Calculations on C_Si–C_N in beta-Si₃N₄ (charge +2, spin 1/2, on the N site with 3 Si at a mean 1.73 Å, about Cs symmetry, nucleus: C with 1 N at 1.44 Å, 1 C at 1.47 Å and 1 Si at 1.95 Å, part of the defect and with the most spin) with r2SCAN on HSE06 geometries yield a Voronoi atomic spin population ρ of 0.766 electrons.